Within r²SCAN+rVV10, the band of the O-H stretch of hydrogen-bonded OH bonded to Si (the lower in wavenumber of 2 such; one mode per cell) at the reacting site after the step Hf-O-H* + InMe3 → Hf-O-InMe2* + CH4 (earlier: HfCl4 binds at O-H and loses Cl as HCl, then H2O replaces the grafted group's Cl with OH, releasing HCl (three times)) on OH-terminated α-cristobalite SiO2(101) with 4.9 single Si-OH groups per nm² (in-plane cell area of 1.6 nm²) (remark: such values missed their lab check in r2SCAN+rVV10; the product may have lower forms; rough for a hydrogen-bonded group) is found to have an anharmonicity-corrected wavenumber (Morse model) of 2613 1/cm.